Simulation summary

Be₃HN₂O₃Re in No. 6; r²SCAN+rVV10; formation energy -1.91 eV per atom
RhPtSb₂ (rhodium platinum antimonide) in No. 164; OFR2; formation energy -0.45 eV per atom
Sr₃Sc₄Zn₁₀ intermetallic in No. 187; r²SCAN+rVV10; formation energy -0.34 eV per atom
Al₂₄Ge₄O₄₈TcZr in No. 3; r²SCAN; formation energy -3.00 eV per atom
BaRu2As2 in P4/nmm; r²SCAN; formation energy -0.52 eV per atom
Fe3Sn7 in Im-3m; r²SCAN; formation energy 0.23 eV per atom
CsTi₃Sb₃ (cesium titanium antimonide) in No. 12; r²SCAN+rVV10; formation energy -0.57 eV per atom
Mo₁₇TcS₃₆ (molybdenum technetium sulfide) in No. 38; r²SCAN+rVV10; formation energy -0.96 eV per atom
Ru₃Ge (ruthenium germanide) in No. 194; r²SCAN; formation energy 0.12 eV per atom
KMn₈O₁₆ (potassium manganese oxide) in No. 85; GGA-PBEsol; formation energy -1.81 eV per atom
Na2Pt2B in P4/mbm; r²SCAN; formation energy -0.42 eV per atom
Zr₂GaBi₂Sb (zirconium gallium bismuth antimonide) in No. 115; r²SCAN; formation energy -0.49 eV per atom
GeSi3 in I-42d; r²SCAN+rVV10; formation energy 0.01 eV per atom
TaNb₃N₄ (tantalum niobium nitride) in No. 187; r²SCAN; formation energy -1.34 eV per atom
FeCo₂Zn intermetallic in No. 225; r²SCAN; formation energy -0.05 eV per atom
Al2Te3 in Cc; r²SCAN+rVV10; formation energy -0.53 eV per atom; vs measured: Al2Te3 (phase not stated): formation enthalpy = -318.8 kJ/mol (298 K)
CuPtO₂ (copper platinum oxide) in No. 53; r²SCAN; formation energy -0.67 eV per atom
Zr₃Ta₂Ga₃C (zirconium tantalum gallium carbide) in No. 193; r²SCAN; formation energy -0.66 eV per atom
CuCrO4 in Cmcm; r²SCAN+rVV10; formation energy -1.47 eV per atom
NaCa₂Ir₂O₇ (sodium calcium iridium oxide) in No. 36; r²SCAN+rVV10; formation energy -1.84 eV per atom
O₁₂Te₂Ti₃ in No. 149; r²SCAN; formation energy -2.12 eV per atom
Y4Ga3Te in Cmcm; r²SCAN; formation energy -0.98 eV per atom
LaY2AuO6 in P-1; r²SCAN; formation energy -2.96 eV per atom
FeGa₃O₆ (iron gallium oxide) in No. 206; r²SCAN+U; formation energy -2.00 eV per atom
Co₃Ni intermetallic in No. 194; r²SCAN; formation energy -0.02 eV per atom
AgAlAs₄Si₂ in No. 82; HSE; formation energy -0.18 eV per atom
Hf₅Re₃Hg₃ intermetallic in No. 129; r²SCAN; formation energy -0.28 eV per atom
CaPtTe (calcium platinum telluride) in No. 216; r²SCAN; formation energy -1.09 eV per atom
CoAl₂Te₄ (cobalt aluminum telluride) in No. 164; r²SCAN+rVV10; formation energy -0.35 eV per atom
Mg₂Ir₃Si (magnesium iridium silicide) in No. 194; r²SCAN; formation energy -0.56 eV per atom
YInWO₆ (yttrium indium tungsten oxide) in No. 13; r²SCAN; formation energy -2.69 eV per atom
N₆Si₂Ti₃ in No. 166; r²SCAN; formation energy -1.56 eV per atom